First-principles data

r2SCAN+rVV10 predicts that CrHfNaTe4 in Cm (spins alternating (110) planes) (remark: doubtful: it includes the strain energy of another functional's geometry) has an energy relative to the ferromagnetic start of 24.54 meV per Cr atom.
HISS gives CrF6Pt in P-1 (spins alternating (001) planes) (remark: doubtful: it includes the strain energy of another functional's geometry) an energy relative to the ferromagnetic start of -29.84 meV per Cr atom.
r2SCAN+rVV10 gives CrCsH6MgRb in P3m1 (no spin) an energy relative to the ferromagnetic start of 1511 meV per Cr atom.
HSE predicts that CdCrIO6 in P-31c (no spin) (remark: doubtful: it includes the strain energy of another functional's geometry) has an energy relative to the ferromagnetic start of 3117 meV per Cr atom.
HSE predicts that cubic double perovskite CrNbO6Sr2 (spins alternating (111) planes) (remark: doubtful: it includes the strain energy of another functional's geometry) has an energy relative to the ferromagnetic start of -14.93 meV per Cr atom.
HSE gives Cr2Hf3In3 in Immm (spins alternating (001) planes) (remark: doubtful: it includes the strain energy of another functional's geometry) an energy relative to the ferromagnetic start of 70.07 meV per Cr atom.
TM gives CrGaSe3 in P2_1/m (no spin) (remark: doubtful: it includes the strain energy of another functional's geometry) an energy relative to the ferromagnetic start of 795.3 meV per Cr atom.
WC predicts that Cr2TeO6 in P42/mnm (no spin) (remark: doubtful: it includes the strain energy of another functional's geometry) has an energy relative to the ferromagnetic start of 611.0 meV per Cr atom.